[r2SCAN ΔSCF on HSE06 geometries] amorphous Al2O3 on amorphous In3GaZn2O8, O atom (bonded to 1 H at 0.97 Å and 2 Al at 1.79 to 1.85 Å; bonded to the added H; 3.8 Å into the amorphous Al2O3 from the interface) at an O vacancy with added H (charge +3; 4.7 Å into the amorphous Al2O3 from the interface) in a stack (remark: atoms' shifts narrowly missed their lab check; one small model of the interface; includes a wider rearrangement of the stack; atoms move off their sites; the passivant doesn't stay bonded at the defect): ΔBE (O 1s, same atom, with defect minus without) = 2.75 eV
[HSE06 ΔSCF on r2SCAN geometries] amorphous InZnO_x (In/Zn = 1/2), O atom (neighbours Zn at 1.95 Å (which has 4 O), Zn at 2.03 Å (4 O), Zn at 2.06 Å (4 O), In at 2.18 Å (6 O)), defect-free quenched configuration #6 (remark: not checked against measurements; a learned potential made the glass): O 1s core-level shift (CLS) from the mean O binding energy in the pristine film = 0.29 eV
[r2SCAN ΔSCF] amorphous InZnO_x (In/Zn = 1/3), O atom (neighbours Zn at 1.90 Å (which has 4 O), Zn at 2.02 Å (4 O), Zn at 2.04 Å (4 O), In at 2.07 Å (5 O); 2.38 Å from the defect) at an O vacancy (charge +2; the missing O was bonded to 2 In and 2 Zn; nearest metals Zn at 2.3 Å, Zn at 2.4 Å, In at 2.5 Å, In at 2.6 Å and Zn at 2.9 Å) (remark: not checked against measurements; a learned potential made the glass; without the cell's charged background, about 0.2 eV higher per unit of positive charge): O 1s core-level shift (CLS) from the mean O binding energy in the pristine film = 0.59 eV
[PBEsol ΔSCF on r2SCAN+rVV10 geometries] La2O3(0001) (hexagonal phase, clean surface), O atom (bonded to C; O-C 1.15 Å) of intact adsorbed Mo(CO)6, surface coverage 0.83 nm⁻² (remark: its lab check passed, but had no case like this; the substrate's O line converged slowly; a bond of the surface opens; a little less sure, as it converged slowly): XPS chemical shift of O 1s from the substrate component = 3.91 eV
[HSE06 ΔSCF on r2SCAN geometries] rhombohedral LaAlO3 (R-3c), Sr on La's site, charge -1, atom: O with 2 Al at 1.89 Å, 1 Sr at 2.58 Å and 3 La at 2.66 to 2.78 Å, 2.6 Å from the defect (remark: such values missed their lab check): O 1s core-level binding energy shift from the defect-free crystal = -0.24 eV
[LAK ΔSCF on r2SCAN geometries] amorphous Ga-Zn oxide (Ga:Zn = 1:2), O atom (neighbours Zn at 1.90 Å (which has 4 O), Zn at 1.96 Å (4 O), Zn at 2.01 Å (3 O), Zn at 2.06 Å (5 O); 3.57 Å from the defect) at an O vacancy holding one H (charge -1; as H on metal; the missing O was bonded to 1 Ga and 3 Zn; nearest metals Zn at 1.8 Å, Zn at 1.9 Å, Zn at 1.9 Å, Ga at 2.3 Å and Zn at 3.2 Å) (remark: not checked against measurements; a learned potential made the glass; metals trap two of the electrons, and in HSE06 such forms are almost never as stable as charge +1; without the cell's charged background, about 0.2 eV higher per unit of positive charge): O 1s core-level shift (CLS) from the mean O binding energy in the pristine film = -0.95 eV
[LAK ΔSCF on r2SCAN geometries] amorphous phase of In-Ga-Zn-O with 5:1:6 cation stoichiometry, O atom (of a hydroxyl; neighbours Zn at 2.02 Å (which has 4 O), In at 2.12 Å (5 O), In at 2.37 Å (6 O); H at 0.972 Å; 0.97 Å from the defect) at two interstitial H from a split H2 (charge 0; as one H on metal and a hydroxyl; the metals nearest to either H are Zn at 1.7 Å, Zn at 1.8 Å, In at 2.7 Å, Zn at 2.7 Å and Zn at 2.7 Å) (remark: a learned potential made the glass): O 1s core-level shift (CLS) from the mean O binding energy in the pristine film = 2.11 eV
[HSE06 ΔSCF] amorphous InGaZn4O7 with an amorphous Al2O3 overlayer, O atom (bonded to 3 Al at 1.74 to 1.96 Å; 2.8 Å from the defect's centre; 2.2 Å into the amorphous Al2O3 from the interface) at an O vacancy with added S (charge 0; 0.1 Å into the amorphous Al2O3 from the interface) in a stack (remark: atoms' shifts narrowly missed their lab check; one small model of the interface; includes a wider rearrangement of the stack): ΔBE (O 1s, same atom, with defect minus without) = -0.54 eV
[r2SCAN ΔSCF on r2SCAN+rVV10 geometries] bare Co(0001), O atom (in Cl3OW; bonded to W, and to Co of the surface) of reacted WOCl4 (split into Cl3OW (on Co) and Cl (on Co)), coverage 1.19 per nm² (remark: not checked against measurements; other products may be lower): O 1s binding energy shift relative to O bonded to W in gas-phase WOCl4 (work function of the adsorbate-free surface added) = -3.66 eV, O 1s BE shift, initial-state part (adsorbate-free surface WF added, reference: O bonded to W in gas-phase WOCl4) = -0.96 eV, O 1s BE shift due to final-state effects, referenced to O bound to W in WOCl4 vapor (WF of the adsorbate-free surface added to the BE) = -2.70 eV
[HSE06 ΔSCF on r2SCAN geometries] amorphous InZnO_x (In/Zn = 5/1), O atom (neighbours Zn at 2.00 Å (which has 4 O), In at 2.10 Å (6 O), In at 2.12 Å (5 O); 3.22 Å from the defect) at an O vacancy holding one H (charge +1; as H on metal; the missing O was bonded to 3 In and 1 Zn; nearest metals In at 2.1 Å, In at 2.2 Å, In at 2.6 Å, Zn at 3.3 Å and In at 3.4 Å) (remark: not checked against measurements; a learned potential made the glass; without the cell's charged background, about 0.2 eV higher per unit of positive charge): O 1s core-level shift (CLS) from the mean O binding energy in the pristine film = 0.00 eV
[r2SCAN ΔSCF] bixbyite diindium trioxide (Ia-3, cubic), complex of a Ge-for-In substitution and a Mg-for-In substitution, charge 0, on the In site with 6 O at 2.18 Å and the In site with 6 O at 2.13 to 2.23 Å, atom: O with 1 Ge at 1.91 Å, 2 In at 2.17 to 2.23 Å and 1 Mg at 2.38 Å, 1.9 Å from the defect (remark: such values missed their lab check): O 1s core-level binding energy shift from the defect-free crystal = -0.02 eV, initial-state O 1s binding-energy shift with respect to the pristine crystal = -0.15 eV, final-state contribution to the O 1s core-level shift relative to the perfect crystal = 0.13 eV
[r2SCAN ΔSCF on HSE06+D3(BJ) geometries] amorphous HfO2 on monolayer WS2, O atom (bonded to 1 O at 1.46 Å and 3 Hf at 2.09 to 2.29 Å; 1.5 Å from the defect's centre; 2.4 Å into the amorphous HfO2 from the interface) at an O dangling bond (backed by three Hf) (charge +1; 1.5 Å into the amorphous HfO2 from the interface) in a stack (remark: atoms' shifts narrowly missed their lab check; one small model of the interface; the defect has rebonded away from its first site): O 1s CLS vs. mean BE inside defect-free a-HfO2 = 2.78 eV